- LaCoRuO6 (lanthanum cobalt ruthenium oxide) in P312: r2SCAN+U NN Co–O separation 1.88 Å, NN Ru–O separation 1.91 Å, NN La–O separation 2.43 Å
- GaGeO3 in P-31m: r2SCAN NN Ge–O separation 1.79 Å, NN Ga–O separation 1.97 Å